DFT results

Mg2NbN3 (space group C2/c, No. 15) was studied in r²SCAN, where its bulk modulus equals 200 GPa.